Sr/Zr co-doped rocksalt AlN with 4.17% Sr and 4.17% Zr on the cation sites, stress-free, one quasi-random Al44Sr2Zr2N48 cell
functional: DFT (LDA)
remark: the same calculation in r2SCAN+rVV10 missed its lab check
relative energy (wurtzite phase = 0): 254.5 meV per formula unit

reconstructed clean m-HfO2(001) surface, subsequently with O exchanged for 2 F (0.9 per nm²), recoil ejection of Hf from the surface, kick along the outward normal to the Hf atom, which has 5 Hf-O and 1 Hf-F bonds to the surface and lies 1.20 Å below the highest atom, 1.06 nm² cell at 0 K, one trajectory after a recoil of 18.36 eV, the departing fragment being the kicked atoms with any ligands that hung on them, less any that have broken away
functional: r²SCAN molecular dynamics
drag-back force on the escaping fragment at 13.32 fs: 5.24 eV/Å
drag-back force on the escaping fragment at 24.37 fs: 5.64 eV/Å
drag-back force on the escaping fragment at 38.99 fs: 4.69 eV/Å
drag-back force on the escaping fragment at 52.48 fs: 2.77 eV/Å
drag-back force on the escaping fragment at 70.02 fs: 5.97 eV/Å
drag-back force on the escaping fragment at 89.62 fs: 3.85 eV/Å